Computed values

HSE gives MgAl2Si6O16 (P1, no. 1) a calculated Eg of 6.67 eV. r²SCAN gives CaCu5-type GdFe5 an optical absorption per unit volume of a small spherical particle in water between 400 and 700 nm of 15 μm²/μm³ and an optical absorption per unit volume of a small spherical particle in water between 700 and 1350 nm of 5.3 μm²/μm³.